First-principles data

[DFT-r2SCAN] InGaZnO4 (amorphous, low density, 5.53 g/cm³), O atom (bonded to 1 In, 1 Ga and 1 Zn; 3.53 Å from the defect) at an O vacancy (charge +2; the missing O was bonded to 2 In, 1 Ga and 1 Zn; nearest metals Zn at 2.2 Å, In at 2.5 Å, In at 2.6 Å, Ga at 3.0 Å and Ga at 3.3 Å) (remark: such values missed their lab check; a learned potential made the glass; includes a lasting rearrangement of the glass): ¹⁷O quadrupolar coupling constant C_Q = 5.54 MHz, electric field gradient asymmetry parameter = 0.17